ZnPbSn$_2$P$_3$Sb [P1], biaxially strained by +0.5% in the (100) plane
functional: PET-OMAD-S (machine-learned potential)
remark: without LO-TO splitting
top optical phonon: 323 cm-1